First-principles data

Formula  System  Theory  Remark  Result
amorphous MgSiO3  reaction Mg-O + NH3 → Mg-NH2 + H-O of one molecule with one Mg-O bond, at one 2.09 Å bond picked as typical, with the attacked Mg bonded to 5 O, and the leaving O to 1 Si and 3 Mg at angles of 91°, 95° and 104° to the bond  rev-vdW-DF2 on r2SCAN+rVV10 geometries  the same calculation in r2SCAN+rVV10 missed its lab check on reaction energies; a learned potential made the glass; other bonds change too; the search is unsure in glasses with a metal  energy of the product minus that of the free molecule plus the empty glass 2.27 eV
α-cristobalite SiO2(101) with 4.9 single silanols per nm²  etch step (*O)3SiF + HCl(g) + NH3(g) → (*O)2SiClF + *OH + NH3(g) (HCl breaking the Si-O back bond, with NH3 as the proton's relay), 1.63 nm² cell  HSE06-D3(BJ)//r2SCAN+rVV10  not checked against measurements; the product is barely a minimum  ΔE (separated reactants → adsorbed products) 0.15 eV
Al(CH3)3Cl* → Al(CH3)3* + Cl* over the clean Al-terminated D023-ZrAl3(110) surface  -  rev-vdW-DF2  this method puts whole depositions too far uphill  ΔE_rxn (species adsorbed separately) -0.70 eV
the reaction SiH3Cl* → SiH2Cl* + H* on Ni-terminated δ-Ni2Si(100) (axes b < a < c) precovered with 13.4 Si per nm²  1.05 nm² cell  r2SCAN+rVV10//rev-vdW-DF2  not checked against measurements; the surface itself rearranges  ΔE_rxn (species adsorbed separately) -1.84 eV
NiSi(010) surface step SiClI2(ad) → SiI2(ad) + Cl(ad) (Ni/Si-terminated, cell edges b < a < c)  -  RPBE//rev-vdW-DF2  not checked against measurements  ΔE_rxn (species adsorbed separately) -0.74 eV
O loss from CH3C(O)2CHC(CH3)O* to give acac* + O* on Rh(100)  acac: acetylacetonate  r2SCAN+rVV10//rev-vdW-DF2  not checked against measurements  ΔE_rxn (species adsorbed separately) -0.58 eV
CH3C(CH)(CH2)NH2(ads) → CH3C(C)(CH2)NH2(ads) + H(ads) on the Pt(111) surface  -  r2SCAN+rVV10//rev-vdW-DF2  not checked against measurements  ΔE_rxn (species adsorbed separately) -0.07 eV
reaction Ru(Me-amd)2(CO)2* → Ru(Me-amd)(CO)2* + Me-amd* on Ru(10-15) precovered with 17.7 Si per nm²  1.69 nm² cell, Me-amd: N,N'-dimethylacetamidinate  RPBE//rev-vdW-DF2  this method puts whole depositions too far uphill; the surface itself rearranges; the layer rearranges into a lower form than its reference; the layer is metastable  ΔE_rxn (species adsorbed separately) -2.89 eV